LAK on r2SCAN geometries predicts that an O atom (bonded to 1 In, 1 Ga and 1 Zn; 3.62 Å from the defect) at an O vacancy (charge +2; the missing O was bonded to 2 In and 1 Ga; nearest metals In at 2.3 Å, In at 2.5 Å, Ga at 3.0 Å, In at 3.2 Å and Ga at 3.4 Å) in non-crystalline InGaZnO<sub>4</sub> (remark: such values missed their lab check; a learned potential made the glass) has a C_Q(¹⁷O) of -4.36 MHz.
r2SCAN gives an O atom (bonded to 3 In; to 4 In without the defect; 2.20 Å from the defect) at an O vacancy (charge 0; the missing O was bonded to 3 In and 1 Zn; nearest metals Zn at 1.6 Å, In at 1.9 Å, In at 2.5 Å, In at 2.9 Å and In at 3.1 Å) in amorphous In-Ga-Zn oxide (In:Ga:Zn = 3:1:2) (remark: such values missed their lab check; a learned potential made the glass; it may ionize in a larger cell) a C_Q(¹⁷O) of 4.51 MHz and an electric field gradient asymmetry parameter of 0.77.
r2SCAN predicts that an O atom (bonded to 1 In and 2 Ga at 1.86 to 2.16 Å) (the higher in coupling of 2 such) in amorphous InGaZnO_x (In/Ga/Zn molar ratio 1/2/1) (defect-free, quenched sample 4) (remark: such values missed their lab check; a learned potential made the glass) has a C_Q(¹⁷O) of 5.87 MHz and an electric field gradient asymmetry parameter of 0.40.
LAK on r2SCAN geometries predicts that an O atom (bonded to 2 In and 1 Ga; 3.49 Å from the defect) at an O vacancy holding one H (charge -1; as H on metal; the missing O was bonded to 2 In and 2 Zn; nearest metals Zn at 1.5 Å, Zn at 2.1 Å, In at 2.5 Å, In at 2.5 Å and In at 2.9 Å) in amorphous InGaZnO_x (In/Ga/Zn molar ratio 2/1/1) (remark: such values missed their lab check; a learned potential made the glass; it may ionize in a larger cell; metals trap two of the electrons, and in HSE06 such forms are almost never as stable as charge +1; includes a lasting rearrangement of the glass) has a C_Q(¹⁷O) of 4.49 MHz.
HSE06 on r2SCAN geometries gives an O atom (bonded to 2 Ga and 1 Zn; 1.94 Å from the defect) at an O vacancy (charge +2; the missing O was bonded to 1 In, 1 Ga and 2 Zn; nearest metals Ga at 2.0 Å, Zn at 2.1 Å, Zn at 2.6 Å, In at 2.7 Å and Zn at 3.2 Å) in amorphous In-Ga-Zn oxide (In:Ga:Zn = 1:1:4) (remark: such values missed their lab check; a learned potential made the glass; includes a lasting rearrangement of the glass) a C_Q(¹⁷O) of 6.55 MHz.
LAK on r2SCAN geometries gives an O atom (bonded to 1 Ga and 3 Zn; 2.91 Å from the defect) at interstitial H (charge +1; as a hydroxyl; nearest metals Zn at 2.5 Å, Zn at 2.5 Å, Zn at 2.7 Å, Zn at 2.9 Å and Zn at 3.2 Å) in amorphous GaZnO_x (Ga/Zn = 1/2) (remark: such values missed their lab check; a learned potential made the glass; includes a lasting rearrangement of the glass) a C_Q(¹⁷O) of 1.73 MHz.
LAK on r2SCAN geometries predicts that an O atom (bonded to 4 In at 2.13 to 2.23 Å) in amorphous InGaZnO_x (In/Ga/Zn molar ratio 5/1/6) (defect-free, quenched sample 1) (remark: such values missed their lab check; a learned potential made the glass) has a C_Q(¹⁷O) of 2.06 MHz.
LAK on r2SCAN geometries gives an O atom (bonded to 3 Ga at 1.86 to 1.94 Å) in amorphous InGaZnO_x (In/Ga/Zn molar ratio 4/2/3) (defect-free, quenched sample 3) (remark: such values missed their lab check; a learned potential made the glass) a C_Q(¹⁷O) of 4.09 MHz.
HSE06 on r2SCAN geometries predicts that an O atom (bonded to 2 Ga and 2 Zn; 2.92 Å from the defect) at an O vacancy holding two H (charge +2; as one H on metal and a hydroxyl; the missing O was bonded to 1 In, 1 Ga and 2 Zn; nearest metals Ga at 1.7 Å, Zn at 2.1 Å, Zn at 2.3 Å, In at 2.8 Å and Ga at 3.5 Å) in amorphous InGaZnO_x (In/Ga/Zn molar ratio 1/3/2) (remark: such values missed their lab check; a learned potential made the glass) has a C_Q(¹⁷O) of 3.05 MHz.
r2SCAN with semicore states gives an O atom (bonded to 4 In at 2.12 to 2.40 Å) in non-crystalline In<sub>2</sub>O<sub>3</sub> (defect-free, quenched sample 3) (remark: such values missed their lab check; a learned potential made the glass) a C_Q(¹⁷O) of -2.51 MHz.
HSE06 on r2SCAN geometries gives an O atom (bonded to 3 In; 1.69 Å from the defect) at interstitial H (charge -1; as a hydroxyl; nearest metals In at 2.6 Å, In at 2.6 Å, In at 2.6 Å, In at 2.7 Å and In at 3.4 Å) in amorphous InGaZnO_x (In/Ga/Zn molar ratio 10/1/1) (remark: such values missed their lab check; a learned potential made the glass; it may ionize in a larger cell; metals trap two of the electrons, and in HSE06 such forms are almost never as stable as charge +1; the sign means little, as η is near 1) a C_Q(¹⁷O) of 4.36 MHz.
r2SCAN with semicore states gives an O atom (bonded to 2 Ga and 2 Zn at 1.84 to 2.08 Å) in amorphous InGaZnO_x (In/Ga/Zn molar ratio 2/1/3) (defect-free, quenched sample 1) (remark: such values missed their lab check; a learned potential made the glass) a C_Q(¹⁷O) of 1.99 MHz.